At the r2SCAN+rVV10 level, tricarbonyl(trimethylenemethane)ruthenium adsorbed on SiO2(101) in the α-cristobalite phase functionalized with Si-H groups at 4.9 nm⁻² (1.63 nm² surface unit cell) shows a change in the cell's dipole moment on adsorption (positive if its positive end points outward) of 0.12 e Å, a zero-point correction to the adsorption energy of 0.01 eV and a harmonic entropy of adsorption (250 °C, 1 bar) of -171 J/(mol K).
According to r2SCAN+rVV10, H2O adsorbed on a full inhibitor layer of hexanethiol (bound by HexSH → C6H13S* + ½ H2; 6.1 per nm²) on bare W(110) (1.48 nm² cell) (remark: includes a rearrangement of the surface; the reference surface relaxed to a lower form) has a change in the cell's dipole moment on adsorption (positive if its positive end points outward) of -0.13 e Å, a change in work function on adsorption of 0.15 eV, a zero-point correction to the adsorption energy of 0.09 eV and a harmonic entropy of adsorption (250 °C, 1 bar) of -146 J/(mol K).
According to r2SCAN+rVV10, tricarbonyl(trimethylenemethane)ruthenium adsorbed on AlN(0001), with NH2 on three in four of the top Al atoms and NH3 on the rest (1.00 nm² cell) (remark: the polar slab has an unscreened field) has a change in the cell's dipole moment on adsorption (positive if its positive end points outward) of 0.04 e Å, a zero-point correction to the adsorption energy of 0.01 eV and a harmonic entropy of adsorption (250 °C, 1 bar) of -171 J/(mol K).
According to r2SCAN+rVV10, HfCl4 adsorbed on bare Co(0001) surface (0.84 nm² surface unit cell) has a change in the cell's dipole moment on adsorption (positive if its positive end points outward) of 0.14 e Å, a change in work function on adsorption of -0.29 eV, a zero-point correction to the adsorption energy of 0.00 eV and a harmonic entropy of adsorption (250 °C, 1 bar) of -169 J/(mol K).
At the r2SCAN+rVV10 level, benzotriazole adsorbed on amorphous HfO2 with 6.7 OH per nm² (1.19 nm² cell) (remark: one patch of a glass that a learned potential made) shows a change in the cell's dipole moment on adsorption (positive if its positive end points outward) of 0.30 e Å, a zero-point correction to the adsorption energy of 0.07 eV and a harmonic entropy of adsorption (250 °C, 1 bar) of -199 J/(mol K).
At the r2SCAN+rVV10 level, diethyl sulfide adsorbed on bare Mo(110) surface (1.12 nm² surface unit cell) shows a change in the cell's dipole moment on adsorption (positive if its positive end points outward) of 0.70 e Å, a change in work function on adsorption of -1.16 eV, a zero-point correction to the adsorption energy of 0.00 eV and a harmonic entropy of adsorption (250 °C, 1 bar) of -173 J/(mol K).
At the r2SCAN+rVV10 level, MoCl5 adsorbed on TiN(111) + 1 ML O (next-layer N sites) + 1/3 ML H (on O) (0.93 nm² surface unit cell) (remark: includes a rearrangement of the surface) shows a change in the cell's dipole moment on adsorption (positive if its positive end points outward) of -1.27 e Å, a change in work function on adsorption of 2.46 eV, a zero-point correction to the adsorption energy of -0.08 eV and a harmonic entropy of adsorption (250 °C, 1 bar) of -189 J/(mol K).
At the r2SCAN+rVV10 level, H2 adsorbed on a full inhibitor layer of acetic acid (bound by AcOH + OH* → C2H3O2* + H2O; 4.5 per nm²) on hydroxylated monoclinic ZrO2(-111) facet bearing 4.5 bridging OH groups per square nanometer (1.33 nm² surface unit cell) shows a change in the cell's dipole moment on adsorption (positive if its positive end points outward) of 0.01 e Å, a zero-point correction to the adsorption energy of 0.10 eV and a harmonic entropy of adsorption (250 °C, 1 bar) of -95 J/(mol K).
At the r2SCAN+rVV10 level, MoO2Cl2 adsorbed on 4H-SiC(0001) slab with every top-layer silicon atom terminated by one OH group (0.98 nm² surface unit cell) (remark: on the hexagonally stacked one of this polytype's two terraces) shows a change in the cell's dipole moment on adsorption (positive if its positive end points outward) of 0.17 e Å, a zero-point correction to the adsorption energy of 0.01 eV and a harmonic entropy of adsorption (250 °C, 1 bar) of -161 J/(mol K).
At the r2SCAN+rVV10 level, PCl3 adsorbed on 2×1-reconstructed Si(100) with both atoms of each dimer terminated by one H apiece (1.18 nm² surface unit cell) shows a change in the cell's dipole moment on adsorption (positive if its positive end points outward) of -0.11 e Å, a zero-point correction to the adsorption energy of 0.01 eV and a harmonic entropy of adsorption (250 °C, 1 bar) of -148 J/(mol K).
At the r2SCAN+rVV10 level, H2O adsorbed on a full inhibitor layer of benzotriazole (bound by benzotriazole → C6H4N3* + ½ H2; 4.7 per nm²) on bare Cu(111) surface (1.48 nm² surface unit cell) (remark: includes a rearrangement of the surface) shows a change in the cell's dipole moment on adsorption (positive if its positive end points outward) of 0.10 e Å, a change in work function on adsorption of -0.14 eV, a zero-point correction to the adsorption energy of 0.10 eV and a harmonic entropy of adsorption (250 °C, 1 bar) of -163 J/(mol K).
At the r2SCAN+rVV10 level, aniline adsorbed on bare Ru(10-10) surface (0.92 nm² surface unit cell) (remark: r2SCAN+rVV10's magnetism here may be an artefact) shows a change in the cell's dipole moment on adsorption (positive if its positive end points outward) of 0.72 e Å, a change in work function on adsorption of -1.42 eV, a zero-point correction to the adsorption energy of -0.05 eV and a harmonic entropy of adsorption (250 °C, 1 bar) of -214 J/(mol K).